We ran r²SCAN on the (01-13) facet of AlRbP in #164 and found that its electron work function is 2.19 eV.